cyclo[CH2CH2CH2CH2CH2](ads) on Cu(111) by rev-vdW-DF2 (remark: this method missed its lab check) -> adsorption energy (negative values indicate binding) -0.44 eV, formation energy referenced to gas-phase CH4 and H2 3.02 eV
Si-terminated hexagonal MoSi2(10-11) with adsorbed CH3Cl by rev-vdW-DF2 (remark: this method missed its lab check) -> adsorption energy (negative values indicate binding) -0.36 eV, formation energy relative to CH4(g), HCl(g) and H2(g) 0.49 eV
H2O adsorbed on Ge(100)-(2×1), with one H on each dimer atom, coverage 0.78 per nm², intact by ωB97M-V//r2SCAN+rVV10 (remark: not checked against measurements) -> E_ads (negative for stable adsorption) -0.27 eV
SiH2(NHtBu)2 adsorbed on bare InP(110), molecularly adsorbed at 0.68 per nm² by RPBE-D3//r2SCAN+rVV10 (remark: the same calculation in r2SCAN+rVV10 missed its lab check) -> E_ads (negative for stable adsorption) -1.08 eV